A nearest-neighbor V_Si–Sn_Si pair in c-Si (charge +1, spin 1/2, about C2h symmetry, nucleus: Sn with 6 Si at 2.87 to 2.89 Å, part of the defect, 2.87 Å from the atom with the most spin) was studied in PBEsol on HSE06 geometries (remark: sensitive to the k-mesh), where its net unpaired spin inside the atomic Voronoi polyhedron equals 0.013 electrons. Within DD-PBE0 on HSE06 geometries, a nearest-neighbor C_i–B_C pair in 4H-SiC (4H polytype, charge 0, spin 1/2, on the quasi-cubic site of C, about Cs symmetry, nucleus: Si with 3 C at 1.86 to 1.88 Å and 1 B at 1.90 Å, 2.56 Å from the atom with the most spin) (remark: this charge is never the stable one) is found to have a net unpaired spin inside the atomic Voronoi polyhedron of 0.069 electrons.